Computed values

Crystal & Symmetry & Case & Method & Result \\
\hline
Ga$_2$AlBAs$_4$ & Cm, no. 8 & C$_{\mathrm{As}}$ (site 1 of 4), 1 in 36 & HSE06 & computed widest gap near the Fermi level 1.252 eV; computed gap between filled and empty levels 0.000 eV \\
Sr$_2$PtH$_6$ & Cmce, no. 64 & - & HSE06 & lattice constant a 13.75 Å; lattice constant b 5.648 Å; lattice constant c 5.649 Å; density 5.700 g/cm³; mean distance to the nearest neighbour 2.013 Å; shortest distance between two atoms 1.651 Å \\
CsRbTe$_3$ & Cmc2$_1$, no. 36 & - & r2SCAN & computed smallest direct gap 1.000 eV \\
Au$_9$CuIn$_2$ & P4/mmm, no. 123 & Ga$_{\mathrm{Au}}$ (site 4 of 4), 1 in 18 & AM05 & density of states within about 0.4 eV of the Fermi level 0.287 states/eV per atom \\